{"compound": "freestanding ZrO2 membrane with (001) faces and 6 cation layers, derived from the polar oIII polymorph (Pca2_1)", "system": "polar c axis, 1×2 cell, 2 OH⁻ on the P+ face and 2 H⁺ on the P− face, 1 Be_Zr + 1 V_O per 53 Å² cell, Be in the outermost cation layer of the P− face", "method": "one-shot HSE06 on r2SCAN+rVV10 orbitals and geometries", "remark": "the same calculation in r2SCAN+rVV10 missed its lab check; includes a rearrangement of a face with the dopants in the middle", "segregation energy from the film's middle (negative if favorable) [eV per Be]": -1.268}